Calculated properties

r²SCAN+rVV10 predicts that a substrate-free Hf0.5Zr0.5O2 film 6 cation layers thick, cut parallel to the (-111) plane of the monoclinic P21/c crystal (Hf and Zr in alternate planes, bare, doped with 1 Mg for Hf and 1 O vacancy per 44 Å² cell, dopants in the second cation layer) (remark: not checked against measurements; includes a move of the O vacancy to the surface) has a mean effective coordination number of Mg of 6.1, a mean bond length of Mg of 2.169 Å, a mean Bader charge of Mg of 1.72 e, a shortest distance from Mg to O vacancy of 4.67 Å and a mean change in the bond vectors far from the dopants of 0.05 Å.
HSE06 on r²SCAN geometries predicts that an O atom (bonded to 4 Zn; 3.92 Å from the defect) at an O vacancy (charge +2; the missing O was bonded to 1 In and 3 Zn; nearest metals Zn at 1.9 Å, Zn at 2.3 Å, In at 2.3 Å, Zn at 2.6 Å and Zn at 2.9 Å) in a-InZnO (In:Zn = 1:2) (remark: such values missed their lab check; a learned potential made the glass) has a quadrupole coupling C_Q of ¹⁷O of 1.33 MHz.
G0W0@ωB97X-D3(BJ)//ωB97X-D3(BJ) gives gaseous MoCpH2 (name: (cyclopentadienyl)dihydridomolybdenum) (remark: not checked against measurements) a binding energy of occupied level 13 (counted from the highest, with levels of like energy grouped) of 18.3 eV, a binding energy of occupied level 14 (counted from the highest, with levels of like energy grouped) of 18.7 eV, a binding energy of occupied level 15 (counted from the highest, with levels of like energy grouped) of 23.3 eV and a binding energy of occupied level 16 (counted from the highest, with levels of like energy grouped) of 27.7 eV.
RPBE on r²SCAN geometries predicts that a molybdenum atom occupying a tantalum lattice site in TaB2 (space group P6/mmm) (remark: not checked against measurements) has a solution energy (against bulk Mo and bulk Ta) of 1.05 eV.
r²SCAN ΔSCF on r²SCAN+rVV10 geometries predicts that a surface Zn atom (bonded to 4 O, and to F of the adsorbate; 1.2 Å below the adsorbate-free surface's top heavy atom) beside intact adsorbed BF3 on ZnO(0001) (wurtzite, hydroxylated, 5.6 bridging OH/nm²) (coverage 0.92 per nm²) (remark: its lab check passed, but had no case like this; the slab has an unscreened polarization field; the slab's own field lowers the top's lines by roughly 0.2 eV against the substrate's; its calibration, in a metal, may not carry over; a bond of the surface opens) has a core-level Zn 2p3/2 binding energy (from the vacuum level of the adsorbate-free surface, calibrated to one measured line) of 1024.56 eV.
r²SCAN gives a Ga atom (bonded to 4 O; 3.62 Å from the defect) at an O vacancy (charge 0; the missing O was bonded to 3 In and 1 Zn; nearest metals Zn at 1.7 Å, In at 2.0 Å, In at 2.2 Å, In at 2.8 Å and Zn at 3.0 Å) in amorphous In-Ga-Zn oxide (In:Ga:Zn = 5:1:3) (remark: not checked against measurements; a learned potential made the glass; it may ionize in a larger cell; with the core hole its sign may differ) an initial-state Ga 1s binding-energy shift (relative to its element's mean in the defect-free film) of 0.18 eV and an initial-state Ga 1s binding-energy shift (relative to the same atom without the defect) of -0.12 eV.
r²SCAN predicts that Sb at the Σ9 symmetric tilt boundary with GB plane (221) and tilt axis [1-10] in bcc Mo (substituting on the most compressed Mo site, one solute atom per 0.89 nm²) (remark: this method missed its lab check) has a segregation energy from a substitutional site in bulk Mo (negative if bound) of -0.59 eV.
GGA-PBEsol gives the band of the scissor of SiH2 bonded to two O (mixed with the Si-O stretch of O bonded to Ga and Si; one mode per cell) at the reacting site after the step O-SiH3* + H2O → O-SiH2(OH)* + H2 (earlier: SiH3(NiPr2) binds at O-H and loses NiPr2 as HNiPr2) on amorphous InGaZnO4 surface model (OH coverage = 6.9 nm⁻²) (1.2 nm² cell) (remark: not checked against measurements; one small patch, and a learned potential made the glass; the product may have lower forms; rough, from few k-points) an infrared intensity (per cell, summed over both in-plane directions) of 420 km/mol.
LAK on r²SCAN geometries predicts that an O atom (bonded to 3 In and 1 Zn; 3.27 Å from the defect) at an O vacancy with one H 2.6 Å away (charge -1; as H on metal; the missing O was bonded to 2 In and 2 Zn; the metals nearest to the vacant site are In at 1.6 Å, In at 1.9 Å, Zn at 2.6 Å, Zn at 2.7 Å and Zn at 2.9 Å) in amorphous InGaZnO_x (In/Ga/Zn molar ratio 5/1/6) (remark: such values missed their lab check; a learned potential made the glass; it may ionize in a larger cell; metals trap two of the electrons, and in HSE06 such forms are almost never as stable as charge +1) has a quadrupole coupling C_Q of ¹⁷O of 2.76 MHz.
r²SCAN+rVV10 on rescaled r²SCAN geometries gives Ar trapped at a vacancy of Ir in IrO2 (space group P4_2/mnm) (Ar next to 6 O, including the vacancy's formation, Ar taken from Ar gas, removed Ir referred to the pure element) (remark: not checked against measurements) a solution energy (without zero-point energy) of 8.49 eV and a solution energy (with zero-point energy from r2SCAN) of 8.54 eV.
rev-vdW-DF2 predicts that SiF2(CH3)2* on Pt(111) has a C-Si bond length within the adsorbate of 1.85 Å and a longest Si-F bond length within the adsorbate of 1.62 Å.
r²SCAN on HSE06 geometries gives a niobium–germanium defect pair (Nb_{Zr}–Ge_{Zr}) in baddeleyite (ZrO2) (charge -2, spin 1/2, about C1 symmetry) a net spin on all the Ge atoms of 0.00 electrons, a net spin on all the Nb atoms of 0.72 electrons, a net spin on all the O atoms of 0.20 electrons and a net spin on all the Zr atoms of 0.08 electrons.